| Crystal | Space group | System | Functional | Result |
|---|---|---|---|---|
| AgZnSn | P6_3mc | - | GGA-PBEsol | density of states N(E) averaged over approximately EF ± 0.2 eV 0.484 states/eV per atom; Drude plasma energy ħω_p averaged over directions 5.888 eV; unscreened plasma energy in the basal plane 6.271 eV; Drude ħω_p (c-axis component) 5.037 eV; ρ0λ averaged over transport directions 11.69 10⁻¹⁶ Ω m²; ρλ figure of merit for basal-plane transport 11.29 10⁻¹⁶ Ω m² |
| WMoTaC3 | P-6 | constrained to the WMoCrC3 lattice | BLYP | density of states N(E) averaged over approximately EF ± 0.2 eV 0.325 states/eV per atom |
| Ti6PdCd | Pm-3 | - | LDA | density of states N(E) averaged over approximately EF ± 0.2 eV 1.341 states/eV per atom |
| Mo2Nb2CN3 | Pmm2 | constrained to the Ta2Nb2CN3 lattice | r²SCAN | density of states N(E) averaged over approximately EF ± 0.2 eV 0.281 states/eV per atom |
| TaRhNi2 | P4/mmm | - | SCAN | density of states N(E) averaged over approximately EF ± 0.2 eV 0.243 states/eV per atom; average band velocity magnitude at EF 3.136 10⁵ m/s |
| Ta6AlSn | Pm-3 | - | r²SCAN | density of states N(E) averaged over approximately EF ± 0.2 eV 1.255 states/eV per atom |
| LaPdSi | P6_3/mmc | - | HISS | density of states N(E) averaged over approximately EF ± 0.2 eV 0.464 states/eV per atom |
| MoGeSi | C2/c | - | r²SCAN | density of states N(E) averaged over approximately EF ± 0.2 eV 0.243 states/eV per atom; Drude plasma energy ħω_p averaged over directions 2.115 eV; ρ0λ averaged over transport directions 42.55 10⁻¹⁶ Ω m² |